Cu(100) (clean surface), surface Cu atom (bonded to 8 Cu, and to Si of the adsorbate; level with the adsorbate-free surface's top heavy atom) beside reacted SiH2Cl2 (split into ClH2Si (on Cu) and Cl (on Cu)), areal coverage of 0.99 per square nanometer / PBEsol ΔSCF on r²SCAN+rVV10 geometries (remark: its lab check passed, but had no case like this; other products may be lower) / core-level Cu 2p3/2 binding energy (from the Fermi level, calibrated to one measured line) 933.06 eV / core-level Cu 2p3/2 binding-energy shift (relative to the substrate's own line) 0.25 eV
bare Cu2O(111) surface, surface Cu atom (bonded to H and O; 1.0 Å below the adsorbate-free surface's top heavy atom; one of 2 alike) beside reacted SiH4 (split into SiH3 (on Cu and O) and H (on Cu)), areal coverage of 0.81 per square nanometer / PBEsol ΔSCF on r²SCAN+rVV10 geometries (remark: its lab check passed, but had no case like this; another termination may be more stable; the surface is metastable, as it has a lower form; includes a rearrangement of the slab; its calibration, in a metal, may not carry over; other products may be lower; less sure for a transition metal in a compound) / core-level Cu 2p3/2 binding energy (from the vacuum level of the adsorbate-free surface, calibrated to one measured line) 937.79 eV